Simulation summary

MgAg₂TeSe₄ (space group Cmmm) by DFT-HSE06 (remark: doubtful: it includes the strain energy of another functional's geometry) → energy relative to the Imma order with 46% unlike pairs 159.9 meV/atom